Simulation summary

Ba2CdPuO6 in P21/c
functional: r²SCAN+U
electrons per atom (filled shells, Pu 5f): 4.7
band centre from the valence band top (filled shells, Pu 5f): -2.06 eV
electrons per atom (filled shells, O 2p): 4.9
band centre from the valence band top (filled shells, O 2p): -2.44 eV

Ir4Rh2Fe3 in C2/m
functional: hybrid DFT (HSE06)
calculated band gap: 0.0 eV

LaY5Te6 in C2/m
functional: hybrid DFT (HSE06)
calculated band gap: 0.0 eV

Ni8SiAs2 in C2/m
functional: DFT (r2SCAN)
interband ε2 (0.5 eV): 86
interband ε2 (0.75 eV): 48
interband ε2 (1 eV): 35
interband ε2 (1.25 eV): 31
interband ε2 (1.5 eV): 27
interband ε2 (2 eV): 17